Within MEAM (force field), the (100) surface of FePt3 (I4/mmm) (film thickness 5.8 Å) is found to have a surface formation energy of 2.61 J m-2.